* β-trisilicon tetranitride, Si_N-Ti_Si pair, charge 0, spin 1/2, on the N site with 3 Si at a mean 1.73 Å, about Cs symmetry, nucleus: Si with 4 N at 1.71 to 1.75 Å, 3.62 Å from the atom with the most spin, mean of 2 alike: hybrid DFT (HSE06) (remark: the isotropic part lacks core polarization) eigenvalue of A(²⁹Si) closest to zero -4.38 MHz, intermediate-magnitude principal value of the ²⁹Si hyperfine tensor -4.46 MHz, largest-magnitude principal value of the ²⁹Si hyperfine tensor -5.92 MHz
* RhAl [Pm-3m], Ti migration by the vacancy mechanism, on Al's site, paired with a vacancy of Al: RPBE on r2SCAN geometries (remark: not checked against measurements) binding energy of the solute–vacancy pair (positive values mean binding) 0.07 eV
* C interstitial near the polar-face interfaces of SiO2 on 4H-SiC, model 3, 1.9 Å into 4H-SiC from interface 1, Si face (0001) of 4H-SiC against SiO2, bonded to 1 C + 2 Si at charge +2 and to 4 Si at charge -2: hybrid DFT (HSE06) (remark: one site in one model; the defect moves or rebonds away from this site; its depth differs with its charge; this method missed its lab check) effective correlation energy U_eff at charge state +1 0.56 eV, effective correlation energy U_eff at charge state 0 0.89 eV, effective correlation energy U_eff at charge state -1 0.90 eV
* Ru2Al3 [I4/mmm, tetragonal], vacancy-mediated Y diffusion, replacing ruthenium, with a ruthenium-site vacancy as its partner: PBEsol on r2SCAN geometries (remark: the same calculation in r2SCAN missed its lab check; an upper bound) diffusion activation energy at constant vacancy concentration 2.46 eV
* 3C-SiC [F-43m], interstitial H, net spin 1 μB at charge 0 and 0 μB at charge -1, in a metastable form at charge 0: HISS (remark: one charge is never the lowest (negative U); from an extrapolated curve; such barriers missed their lab check, and real ones can be far lower) classical h⁺ capture barrier (CCD curve crossing, q_initial = -1) 0.23 eV
* rutile titanium(IV) oxide, point defect Mn_Ti, net spin moment: 3 μB for charge 0, 4 μB for charge -1: hybrid DFT (HSE06) (remark: depends on the cell's size; the host also self-traps holes; such barriers missed their lab check, and real ones can be far lower) classical h⁺ capture barrier (CCD curve crossing, q_initial = -1) 0.06 eV, hole capture barrier from Marcus theory (initial charge state -1) 0.05 eV
* In-Ga-Zn oxide (amorphous, 10:1:1 metal atomic ratio), O atom (bonded to 2 In and 1 Zn; 3.23 Å from the defect) at an O vacancy with one H 2.5 Å away (charge -1; as H on metal; the missing O was bonded to 2 In and 1 Ga; the metals nearest to the vacant site are In at 1.4 Å, Ga at 1.6 Å, In at 2.2 Å, In at 3.2 Å and In at 3.5 Å): LAK on r2SCAN geometries (remark: such values missed their lab check; a learned potential made the glass; metals trap two of the electrons, and in HSE06 such forms are almost never as stable as charge +1) ¹⁷O quadrupolar coupling constant C_Q 3.80 MHz
* gaseous VH3, name: vanadium trihydride: binary-encounter-Bethe (BEB) theory on G0W0 levels//ωB97X-D3(BJ) (remark: not checked against measurements) Maxwellian electron-impact ionization rate coefficient at Te = 2 eV 2.1e-16 m³/s, Maxwellian electron-impact ionization rate coefficient at Te = 3 eV 1.7e-15 m³/s, Maxwellian electron-impact ionization rate coefficient at Te = 5 eV 1e-14 m³/s, Maxwellian electron-impact ionization rate coefficient at Te = 10 eV 4.8e-14 m³/s
* gas-phase proton-transfer reaction BF2CH3 + HF → BF3 + CH4: ωB97X-D3(BJ) new B–F bond length in the first product 1.32 angstrom, Mayer bond order (MBO) of the newly formed B–F bond in the first product 1.25, Hirshfeld charge of B in the first product 0.43 e, length of the new hydrogen–carbon bond in the second reaction product 1.10 angstrom, Mayer bond order (MBO) of the newly formed H–C bond in the second product 1.00
* an intermediate of the gas-phase reaction MoH2Cp2 + Si(CH3)(OSiH3)3 → MoH2(CH3)Cp + Si(OSiH3)3(cyclo[CHCHCHCHCH]), singlet, whose only reacting bonds are the old Mo-C and the new Mo-C; second reactant: a molecular model of a methyl; surface modeled: a low-k organosilicate: ωB97X-D3(BJ) Mo–C distance (bond broken in the reaction) 2.31 angstrom, MBO of the Mo–C bond that breaks in the reaction 2.32, Si–C distance (bond broken in the reaction) 2.67 angstrom, MBO of the Si–C bond that breaks in the reaction 0.08, separation of the molybdenum and carbon atoms between which the reaction forms a bond 2.23 angstrom, bond order (Mayer) of the Mo–C bond formed on going from reactants to products 1.01
* TiSi [Pnma], interstitial P, under 1 bar each of PH3 and H2, if no compound forms: r2SCAN+rVV10 on rescaled r2SCAN geometries (remark: not checked against measurements) log₁₀ solubility of P (P/host atomic ratio) at 100 °C -37.7, log₁₀ solubility of P (P/host atomic ratio) at 400 °C -20.7, log₁₀ solubility of P (P/host atomic ratio) at 800 °C -12.7
* Ge(001)-2×1 surface without adsorbates, band of the antisymmetric B-H stretch of BH2 bonded to two Ge (one mode per cell) at the reacting site after the step BH3(g) → BH2* + H* (at the two atoms of one dimer (bare Ge and bare Ge)), 2.6 nm² per periodic cell: DFT (PBEsol) (remark: other bonds also changed, which the equation doesn't show; the product may have lower forms) average bond length for the stretching mode 1.213 angstrom
* amorphous InGaZnO4 (cooled at 3 K/ps), Ga atom (bonded to 4 O; 3.03 Å from the defect) at an O vacancy with one H 4.4 Å away (charge +1; as H on metal; the missing O was bonded to 2 Ga and 1 Zn; the metals nearest to the vacant site are Ga at 1.8 Å, Ga at 2.0 Å, Zn at 2.7 Å, Zn at 2.9 Å and Zn at 3.2 Å): LAK on r2SCAN geometries (remark: such values missed their lab check; a learned potential made the glass) nuclear quadrupole coupling constant C_Q of ⁷¹Ga -19.8 MHz
* wurtzite AlN [P63mc], Hf on Al's site next to Ti on Al's site, charge 0, spin 1, about C1 symmetry, nucleus: Al with 4 N at 1.86 to 1.91 Å, 3.2 Å from the atom with the most spin: r2SCAN on HSE06 geometries aluminum-27 nuclear quadrupole coupling eQV_zz/h 3.01 MHz, net unpaired spin inside the atomic Voronoi polyhedron 0.009 electrons
* zircon-type ZrSiO4, point defect Nb_Zr: r2SCAN with HSE06 band edges (remark: this method missed its lab check on levels) 0–0 transition energy for hole capture starting from charge state 0 3.98 eV, relaxation energy for hole capture in charge state 0 0.77 eV, average phonon energy for hole capture in charge state 0 95 meV, Huang–Rhys factor (lower bound) for hole capture in the 0 charge state 8.1, classical hole capture barrier (q = 0) 3.34 eV, emission FWHM at room temperature for hole capture in charge state 0 0.66 eV
* beta-gallium sesquioxide [C2/m, monoclinic], N_O-V_O pair, 3-fold Ga-coordinated O site (mean distance 1.91 Å) and 4-fold Ga-coordinated O site (mean distance 2.01 Å), total magnetic moment 0 μB for q = +1 and 1 μB for q = 0, metastable configuration for q = +1: DD-r2SCAN (remark: one charge is never the lowest (negative U); one vibration describes it poorly; from an extrapolated curve; such values missed their lab check) Huang–Rhys factor for lattice relaxation after the charge-state change +1 → 0, evaluated in charge state 0 95